amorphous In-Ga-Zn oxide (In:Ga:Zn = 2:3:1), In atom (bonded to 4 O; to 5 O without the defect; 2.30 Å from the defect) at an O vacancy (charge +2; the missing O was bonded to 1 In, 1 Ga and 1 Zn; nearest metals Zn at 1.7 Å, Ga at 1.9 Å, In at 2.3 Å, Ga at 3.5 Å and Ga at 3.8 Å) by r2SCAN (remark: not checked against measurements; a learned potential made the glass; without the cell's charged background, about 0.2 eV higher per unit of positive charge; with the core hole its sign may differ) => In 1s BE shift (initial state only) vs. mean In BE of the defect-free film 0.50 eV, initial-state In 1s core-level binding energy shift relative to the same atom in the defect-free structure 0.86 eV
amorphous ternary oxide containing indium and zinc in a mole ratio of 5 to 1, In atom (with a share of the trapped electrons; neighbours O at 2.09, 2.14, 2.16 and 2.33 Å; nearest metal In at 2.95 Å; 2.38 Å from the defect) at an O vacancy holding one H (charge -1; as H on metal; the missing O was bonded to 3 In; nearest metals In at 1.8 Å, In at 2.1 Å, In at 2.4 Å, In at 3.4 Å and In at 3.6 Å) by r2SCAN (remark: not checked against measurements; a learned potential made the glass; it may ionize in a larger cell; metals trap two of the electrons, and in HSE06 such forms are almost never as stable as charge +1; without the cell's charged background, about 0.2 eV higher per unit of positive charge; with the core hole its sign may differ) => In 1s BE shift (initial state only) vs. mean In BE of the defect-free film 0.51 eV, initial-state In 1s core-level binding energy shift relative to the same atom in the defect-free structure 0.65 eV
a-In–Ga–Zn–O with cation ratio In:Ga:Zn = 3:2:1, In atom (bonded to 6 O; 2.93 Å from the defect) at interstitial H (charge -1; as a hydroxyl; nearest metals Ga at 2.4 Å, Ga at 2.5 Å, In at 2.6 Å, In at 2.9 Å and Ga at 3.3 Å) by r2SCAN (remark: not checked against measurements; a learned potential made the glass; metals trap two of the electrons, and in HSE06 such forms are almost never as stable as charge +1; without the cell's charged background, about 0.2 eV higher per unit of positive charge; with the core hole its sign may differ) => In 1s BE shift (initial state only) vs. mean In BE of the defect-free film -0.20 eV, initial-state In 1s core-level binding energy shift relative to the same atom in the defect-free structure 0.29 eV
a-In–Ga–Zn–O with cation ratio In:Ga:Zn = 4:1:1, In atom (with a share of the trapped electrons; neighbours O at 2.08, 2.09, 2.15 and 2.22 Å; nearest metal In at 3.08 Å; 2.03 Å from the defect) at an O vacancy (charge 0; the missing O was bonded to 4 In; nearest metals In at 1.8 Å, In at 2.0 Å, In at 2.4 Å, In at 2.7 Å and In at 3.6 Å) by r2SCAN (remark: not checked against measurements; a learned potential made the glass; it may ionize in a larger cell; with the core hole its sign may differ) => In 1s BE shift (initial state only) vs. mean In BE of the defect-free film 0.36 eV, initial-state In 1s core-level binding energy shift relative to the same atom in the defect-free structure 0.30 eV
amorphous ternary oxide containing indium and gallium in a mole ratio of 3 to 1, In atom (bonded to 6 O; 3.76 Å from the defect) at an O vacancy holding two H (charge +2; as one H on metal and a hydroxyl; the missing O was bonded to 4 In; nearest metals In at 2.2 Å, In at 2.2 Å, In at 2.2 Å, In at 2.7 Å and In at 3.8 Å) by r2SCAN (remark: not checked against measurements; a learned potential made the glass; without the cell's charged background, about 0.2 eV higher per unit of positive charge; with the core hole its sign may differ) => In 1s BE shift (initial state only) vs. mean In BE of the defect-free film -0.01 eV, initial-state In 1s core-level binding energy shift relative to the same atom in the defect-free structure 0.21 eV
amorphous ternary oxide containing indium and zinc in a mole ratio of 2 to 1, In atom (bonded to 5 O; 3.92 Å from the defect) at an O vacancy (charge 0; the missing O was bonded to 4 In; nearest metals In at 2.0 Å, In at 2.0 Å, In at 2.5 Å, In at 2.6 Å and In at 3.3 Å) by r2SCAN (remark: not checked against measurements; a learned potential made the glass; it may ionize in a larger cell; includes a lasting rearrangement of the glass; with the core hole its sign may differ) => In 1s BE shift (initial state only) vs. mean In BE of the defect-free film 0.03 eV, initial-state In 1s core-level binding energy shift relative to the same atom in the defect-free structure 0.20 eV
a-In–Ga–Zn–O with cation ratio In:Ga:Zn = 2:1:2, In atom (bonded to 5 O; to 6 O without the defect; 3.53 Å from the defect) at interstitial H (charge +1; as a hydroxyl; nearest metals Zn at 2.5 Å, In at 2.7 Å, Zn at 2.7 Å, In at 2.8 Å and In at 3.5 Å) by r2SCAN (remark: not checked against measurements; a learned potential made the glass; includes a lasting rearrangement of the glass; without the cell's charged background, about 0.2 eV higher per unit of positive charge; with the core hole its sign may differ) => In 1s BE shift (initial state only) vs. mean In BE of the defect-free film 0.11 eV, initial-state In 1s core-level binding energy shift relative to the same atom in the defect-free structure -0.17 eV
a-In–Ga–Zn–O with cation ratio In:Ga:Zn = 2:1:3, In atom (bonded to 6 O; to 5 O without the defect; 3.79 Å from the defect) at interstitial H (charge -1; as a hydroxyl; nearest metals Zn at 2.4 Å, Ga at 2.5 Å, Ga at 2.5 Å, Ga at 2.6 Å and Zn at 3.3 Å) by r2SCAN (remark: not checked against measurements; a learned potential made the glass; metals trap two of the electrons, and in HSE06 such forms are almost never as stable as charge +1; includes a lasting rearrangement of the glass; without the cell's charged background, about 0.2 eV higher per unit of positive charge; with the core hole its sign may differ) => In 1s BE shift (initial state only) vs. mean In BE of the defect-free film -0.14 eV, initial-state In 1s core-level binding energy shift relative to the same atom in the defect-free structure 0.10 eV
amorphous form of In2O3, In atom (bonded to 6 O; 3.90 Å from the defect) at interstitial H (charge -1; as H on metal; nearest metals In at 1.9 Å, In at 2.0 Å, In at 2.8 Å, In at 3.3 Å and In at 3.6 Å) by r2SCAN (remark: not checked against measurements; a learned potential made the glass; usually not the lowest form at this charge; without the cell's charged background, about 0.2 eV higher per unit of positive charge; with the core hole its sign may differ) => In 1s BE shift (initial state only) vs. mean In BE of the defect-free film -0.06 eV, initial-state In 1s core-level binding energy shift relative to the same atom in the defect-free structure -0.09 eV
amorphous In-Ga oxide (In:Ga = 2:1), In atom (bonded to 5 O; to 6 O without the defect; 2.75 Å from the defect) at interstitial H (charge -1; as a hydroxyl; nearest metals Ga at 2.4 Å, In at 2.5 Å, In at 2.7 Å, In at 2.7 Å and In at 2.8 Å) by r2SCAN (remark: not checked against measurements; a learned potential made the glass; metals trap two of the electrons, and in HSE06 such forms are almost never as stable as charge +1; without the cell's charged background, about 0.2 eV higher per unit of positive charge; with the core hole its sign may differ) => In 1s BE shift (initial state only) vs. mean In BE of the defect-free film 0.23 eV, initial-state In 1s core-level binding energy shift relative to the same atom in the defect-free structure 0.23 eV
a-In–Ga–Zn–O with cation ratio In:Ga:Zn = 3:1:1, In atom (bonded to 5 O and 1 H; to 6 O without the defect; 2.29 Å from the defect) at interstitial H (charge -1; as H on metal; nearest metals In at 1.8 Å, In at 2.3 Å, In at 2.7 Å, In at 3.0 Å and Ga at 3.2 Å) by r2SCAN (remark: not checked against measurements; a learned potential made the glass; usually not the lowest form at this charge; without the cell's charged background, about 0.2 eV higher per unit of positive charge; with the core hole its sign may differ) => In 1s BE shift (initial state only) vs. mean In BE of the defect-free film 0.29 eV, initial-state In 1s core-level binding energy shift relative to the same atom in the defect-free structure -0.10 eV
amorphous In-Ga-Zn oxide (In:Ga:Zn = 3:1:2), In atom (bonded to 5 O; 3.52 Å from the defect) at an O vacancy with one H 4.4 Å away (charge -1; as H on metal; the missing O was bonded to 3 In; the metals nearest to the vacant site are In at 1.5 Å, In at 2.2 Å, Ga at 2.5 Å, In at 2.7 Å and In at 3.5 Å) by r2SCAN (remark: not checked against measurements; a learned potential made the glass; it may ionize in a larger cell; metals trap two of the electrons, and in HSE06 such forms are almost never as stable as charge +1; includes a lasting rearrangement of the glass; without the cell's charged background, about 0.2 eV higher per unit of positive charge; with the core hole its sign may differ) => In 1s BE shift (initial state only) vs. mean In BE of the defect-free film -0.06 eV, initial-state In 1s core-level binding energy shift relative to the same atom in the defect-free structure -0.09 eV
amorphous In-Zn oxide (In:Zn = 1:1), In atom (bonded to 5 O; 3.96 Å from the defect) at an O vacancy with one H 2.3 Å away (charge -1; as H on metal; the missing O was bonded to 1 In and 3 Zn; the metals nearest to the vacant site are In at 1.9 Å, Zn at 2.0 Å, Zn at 2.2 Å, Zn at 2.2 Å and In at 3.0 Å) by r2SCAN (remark: not checked against measurements; a learned potential made the glass; it may ionize in a larger cell; metals trap two of the electrons, and in HSE06 such forms are almost never as stable as charge +1; without the cell's charged background, about 0.2 eV higher per unit of positive charge; with the core hole its sign may differ) => In 1s BE shift (initial state only) vs. mean In BE of the defect-free film -0.02 eV, initial-state In 1s core-level binding energy shift relative to the same atom in the defect-free structure -0.16 eV